Calculated properties

According to PBE+D3, wurtzite zinc(II) sulfide (space group P6_3mc) (-3.6% biaxial strain in the (11-20) plane) has an energy relative to the unstrained cell of 19.82 meV/atom and a mean in-plane stress, positive in tension of -4.418 GPa.

At the DFT (PBE) level, Co8Zn5B4 (space group Cmmm) shows a calculated gap between filled and empty bands at the mesh's k-points, which can be wider than the band gap (0 if under 0.1 eV) of 0.00 eV.

According to DFT (PBEsol), InGa2N3 (space group P3m1) (+2% biaxial strain in the (0001) plane) has a mean electron mass of 0.07 m_e.

According to DFT (r2SCAN), Au3Sn (space group Fm-3m) (on the lattice of Au3Pb) has a mean distance to the nearest neighbour of 2.982 Å and a mean distance from the Sn site to its 8 nearest neighbours of 2.982 Å.

At the GW (G0W0@PBE) level, BaSb2O6 (barium antimonate) (space group P-31m) shows a calculated band gap of 4.74 eV.

At the SCAN level, ZrRuCo5Ge6 (space group Cmm2) shows a calculated band gap of 0.00 eV.

At the CHGNet 0.3.0 (machine-learned potential) level, γ-silicon nitride (+1% biaxial strain in the (001) plane, other dimensions held) shows an energy relative to the unstrained cell of 2.056 meV/atom and a mean in-plane stress, positive in tension of 3.910 GPa.

At the DFT (PBE) level, Pb4AsTe2Br (space group P-1) (P-1 order) shows a volume of 33.8 Å³/atom.

According to DFT (PBE), BiRuO3 (space group R3c) (+1.5% uniaxial strain along [0001]) has a density of states within about 0.2 eV of the Fermi level of 0.721 states/eV per atom, an energy relative to the unstrained cell of 0.524 meV/atom and a uniaxial stress, positive in tension of 1.084 GPa.

At the MACE-MPA-0 (machine-learned potential) level, Ti2Ga2SnGe (space group P4mm) (-2.4% biaxial strain in the (001) plane) shows an energy relative to the unstrained cell of 10.16 meV/atom and a mean in-plane stress, positive in tension of -3.922 GPa.

At the PBE+U level, Mn3Cu3O8 (space group R-3m) shows an energy of formation of -1.48 eV/atom.

According to GW (G0W0@PBE), RbKBrI (space group P4/mmm) (+3.6% biaxial strain in the (001) plane, other dimensions held) has a calculated band gap of 6.11 eV.